YB2C (space group Pbam) | DFT-r2SCAN | real part of the dielectric function at 633 nm 0.15 | imaginary part of the dielectric function at 633 nm 8.5
Y2Pd5Au (space group Pbam) | DFT-r2SCAN | real part of the dielectric function at 633 nm 16 | imaginary part of the dielectric function at 633 nm 27
Ag5TeO5 (space group C2/m) | DFT-r2SCAN | real part of the dielectric function at 633 nm 3.4 | imaginary part of the dielectric function at 633 nm 3.8
Pd6CuGa (space group P4/mmm) | DFT-r2SCAN | real part of the dielectric function at 633 nm -12 | imaginary part of the dielectric function at 633 nm 20
MnPt2 (space group Cmcm) | DFT-r2SCAN | real part of the dielectric function at 633 nm -1.3 | imaginary part of the dielectric function at 633 nm 32
Y4IrPd3 (space group Pmm2) | DFT-r2SCAN | real part of the dielectric function at 633 nm -0.63 | imaginary part of the dielectric function at 633 nm 17
ZrIrPtCu (space group Pmmm) | DFT-r2SCAN | real part of the dielectric function at 633 nm 17 | imaginary part of the dielectric function at 633 nm 41
Ca4Au3Al (space group Pmm2) | DFT-r2SCAN | real part of the dielectric function at 633 nm -8.5 | imaginary part of the dielectric function at 633 nm 8.5
CaRh4Sn6 (space group I-42m) | DFT-r2SCAN | real part of the dielectric function at 633 nm 17 | imaginary part of the dielectric function at 633 nm 20
Ba4Cd3Tl (space group I4/mmm) | DFT-r2SCAN | real part of the dielectric function at 633 nm -7.1 | imaginary part of the dielectric function at 633 nm 14
Cu2Zn6Al (space group C2/m) | DFT-r2SCAN | real part of the dielectric function at 633 nm -15 | imaginary part of the dielectric function at 633 nm 27
MoRh5Pt6 (space group Immm) | DFT-r2SCAN | real part of the dielectric function at 633 nm -26 | imaginary part of the dielectric function at 633 nm 34